{"compound": "Ag2GeTe3", "space_group": "Cc", "system": "(010) surface, 13.3 Å film", "method": "HSEsol+SOC", "calculated energy gap [eV]": 0.76, "observed": "bulk Ag2GeTe3 (phase not stated): band gap = 0.25 eV (thermal gap, transport)"}
{"compound": "orthorhombic UBaSi₂O₈", "space_group": "Cmcm", "method": "BLYP+U+D3(BJ)-ATM", "calculated largest Eg near the Fermi energy [eV]": 3.697, "calculated HOMO-LUMO gap [eV]": 3.697}
{"compound": "manganese disilicide (MnSi₂)", "system": "film, in (001) orientation,, around 15 angstroms thick, outermost silicon swapped out for tin", "method": "DFT-r2SCAN", "magnetization M [Bohr magnetons per atom]": 0.47}
{"compound": "trigonal Sn₂TiS₂Se₄", "space_group": "P3̄m1", "system": "zirconium replacing titanium, 1 in every 4 substituted", "method": "r2SCAN+D3(BJ)", "a-axis lattice constant [Å]": 3.707, "c lattice constant [Å]": 18.26, "mean dopant–neighbour distance over the 6 closest atoms [Å]": 2.677, "relative change in volume per atom [%]": 1.120}